r2SCAN + defect scattering theory predicts that Pt on Al's site in Pt2Al3 (P-3m1) (the 2d Al site) (remark: not checked against measurements; spin-orbit coupling would change it) has an average residual resistivity per at.% over crystal directions, dilute limit of 24.1 μΩ cm per at.%, a Δρ_0,a/c in the dilute limit of 14.6 μΩ cm per at.% and an out-of-plane (c-axis) residual resistivity per at.%, dilute limit of 42.9 μΩ cm per at.%. transition-state theory on rev-vdW-DF2//r2SCAN+rVV10 gives the reaction [C5H8O2]H* + RuO4 → [C5H8O2]ORuO2(OH)* at a full inhibitor layer of pivalic acid (bound by tBuCOOH → C5H9O2* + ½ H2; 3.9 per nm²) on clean (100)-oriented TiN surface (1.78 nm² slab cell, gas phase at 10 Pa) (remark: not checked against measurements; an unconfirmed saddle; each molecule is taken to wait as the bound ion; its electronic state is in doubt; the adsorbed precursor is ionized, so this holds only at about one per cell; the reference layer relaxed to a lower form; with estimated vibrations) a log10(net TOF / s⁻¹) at 150 °C, without competing reactions of -8.1, a log10(net TOF / s⁻¹) at 250 °C, without competing reactions of -6.6 and a log10(net TOF / s⁻¹) at 350 °C, without competing reactions of -7.0. r2SCAN + Landauer transport gives F at the Σ5 (210)[001] symmetric tilt grain boundary in fcc Cu (substituting for Cu, 3.5 solute atoms per nm²) (remark: this method missed its lab check on pure metals' clean boundaries) a RA_doped − RA_clean of 0.423 fΩ m², an area-specific resistance of 0.565 fΩ m², an average reflection probability R of 39.5 % and a Landauer–Büttiker conductance per unit area of 0.6998 ×10¹⁵ S/m². PBE0-D3(BJ) gives the gas-phase reaction WO2Br2 → WO2Br + Br an interatomic distance from tungsten to the bromine atom of the leaving ligand in the reactant of 2.392 angstrom, a total WMBO to the leaving ligand of 0.93, a relaxed force constant of the bond that breaks of 258 N/m, a sum of Bader atomic charges over the leaving ligand in the reactant of -0.44 e and a ΔE_elec for dissociation into unrelaxed fragments of 416 kJ mol⁻¹. HSE06 predicts that N on O's site next to a vacancy of O in HfSiO4 (I41/amd) (charge +2, spin 1/2, about Cs symmetry, nucleus: Si with 3 O at 1.63 Å and 1 N at 1.77 Å, 1.77 Å from the atom with the most spin) (remark: the isotropic part lacks core polarization) has an isotropic HFCC of ²⁹Si of 31.5 MHz and a b(²⁹Si) (A∥ = a + 2b) of 0.96 MHz. r2SCAN predicts that an O atom (bonded to 1 In, 1 Ga and 1 Zn; 3.66 Å from the defect) at an O vacancy holding two H (charge +2; as one H on metal and a hydroxyl; the missing O was bonded to 2 Ga and 1 Zn; nearest metals Ga at 1.8 Å, Zn at 1.9 Å, Ga at 2.0 Å, Ga at 3.2 Å and Ga at 3.4 Å) in amorphous In-Ga-Zn-O (In:Ga:Zn = 1:1:4) (remark: not checked against measurements; a learned potential made the glass; without the cell's charged background, about 0.2 eV higher per unit of positive charge; with the core hole its sign may differ) has an initial-state O 1s core-level binding energy shift relative to the O average in the defect-free film of -0.56 eV and an initial-state chemical shift of the O 1s XPS binding energy from the same atom's defect-free value of -0.26 eV. ωB97X-D3(BJ) predicts that the exchange reaction AlH(CH₃)₂(g) + SiH₂I₂(g) → AlH(CH₃)I(g) + SiH₂ICH₃(g) has a ΔS_rxn at 298 K and 1 bar of 3.7 J/(mol K) and a ΣZPE(products) − ΣZPE(reactants) of 5.0 kJ mol⁻¹. r2SCAN gives S at the asymmetric 104° grain boundary (2 -3 5)/(-1 0 -1) in MnP-type NiSi (putative ground state, 3.16 solutes/nm²) (remark: the solute changed the boundary's structure; a lower structure may exist) a minimum S-Ni distance of 2.18 angstrom, an average Bader charge of the sulfur solutes of -0.92 e and a mean Voronoi cell volume of solute S of 15.6 Å3. r2SCAN+rVV10 gives Ru(EtCp)2 adsorbed on bare Si0.5Ge0.5(100), with buckled dimers (p(2×2)) (coverage 0.82 per nm², intact) (remark: partly dissociated, with a bond stretched by over 18%; one random arrangement of the alloy) a surface deformation energy of 0.91 eV, a ΔE_def of the adsorbate of 2.50 eV, an interaction energy between the deformed adsorbate and the deformed surface of -4.69 eV and a change in nonlocal dispersion energy on adsorption of -0.77 eV. ωB97M-V//r2SCAN+rVV10 predicts that bis(ethylcyclopentadienyl)ruthenium adsorbed on a full inhibitor layer of 1,2,4-triazole (bound by triazole + OH* → C2H2N3* + H2O; 3.4 per nm²), less one molecule per cell, on amorphous SiO₂ with 4.1 OH/nm² (simulation cell cross-section 1.45 nm²) (remark: not checked against measurements; one patch of a glass that a learned potential made; the slab has a lower form) has a molecular adsorption energy (negative if bound) of -0.98 eV. RPBE gives interstitial oxygen at the (310)[001] Σ5 symmetric tilt grain boundary of fluorite CoSi₂ (A = 0.89 nm² per solute) (remark: not checked against measurements; the host has moments that may be an artifact; the fracture surfaces are metastable) a Rice-Wang strengthening energy per solute atom (positive = strengthening, negative = embrittling), solute in its most stable site on either fracture surface of -1.22 eV. r2SCAN+rVV10//rev-vdW-DF2 gives CH₂* decomposition into CH* and H* on iridium (111) precovered with 7.8 CH nm⁻² (cell cross-section 1.03 nm^2) (remark: not checked against measurements) a ΔE_r (each adsorbed species calculated separately) of -0.33 eV. ωB97M-V/SMD//B3LYP-D4 with 12 explicit outer waters gives the reaction [Ge(OH)₅]⁻ + C₂H₄O₂ ⇌ [Ge(C₂H₃O₂)(OH)₄]⁻ + H₂O in aqueous solution (ligand, in any protonation state: acetate) (remark: not checked against measurements, and ωB97M-V/SMD's mean absolute error on binding constants is 1.8 log units) a base-10 logarithm of the equilibrium constant at 25 °C of 4.1 and a ΔG°_rxn(25 °C) of -23.4 kJ mol⁻¹. r2SCAN gives h-BN-like AlN with 16.7% Gd substitution on the cation sublattice, layers constrained to be planar (unstressed, disorder represented by a single Al₄₀Gd₈N₄₈ quasirandom cell) (remark: not checked against measurements) an a-axis lattice constant of 3.420 angstrom and a c lattice parameter of 4.401 angstrom. optB88-vdW//r2SCAN+rVV10 predicts that MoO2Cl2 adsorbed on a full inhibitor layer of hexanethiol (bound by HexSH + OH* → C6H13S* + H2O; 4.5 per nm²) on amorphous Al₂O₃ with 7.2 OH/nm² (simulation cell cross-section 1.11 nm²) (remark: not checked against measurements; includes a rearrangement of the surface; one patch of a glass that a learned potential made; the slab has a lower form) has a molecular adsorption energy (negative if bound) of -0.50 eV. ωB97M-V//ωB97X-D3(BJ) gives gaseous SiCl2(NH2)2 (name: diaminodichlorosilane) (remark: not checked against measurements) a vertical ionisation energy (VIE) of 10.37 eV and an adiabatic ionization potential of 9.45 eV.